We ran DFT-LDA on a 2D form of Janus PtSSe in P3m1 (3 monolayers) and found that its cleavage energy is 0.47 J/m². When a 2D form of bismuth(III) sulfide in R3̄m (2 monolayers) is calculated with rev-vdW-DF2, the cleavage energy is 0.30 J/m². We ran PBE+D3(BJ) on a 2D form of ordered In₀.₇₅Ga₀.₂₅Se in Cm (1 layer thick) and found that its cleavage energy is 0.30 J/m². When a sheet of BiSb3Te6 in Pm (1 layer) is calculated with PET-MAD-S 1.6+D3(BJ) (machine-learned potential), the cleavage energy is 0.35 J/m².